Computed values

With r2SCAN meta-GGA, we obtain for Se$_{\mathrm{i}}$ in HfTi$_3$N$_4$ (space group Pm$\bar{3}$m) a Δμ$_{tot}$ of the cell upon incorporation of a single Se atom of 0.00 μ_B.